1. C on Si's site near the interface of nitrided SiO2 on 4H-SiC(11-20), 2.3 Å into the 4H-SiC from interface 2, at a site bonded to 3 C + 1 N: HSE06 (remark: one site in one model; one charge is only metastable; this method missed its lab check) fixed-geometry -2 → -1 level above the valence-band edge of 4H-SiC 2.44 eV, E_rel (q: -2 → -1, after the vertical transition) 0.90 eV, mass-weighted distortion ΔQ (-1/-2) 1.3 amu^½ Å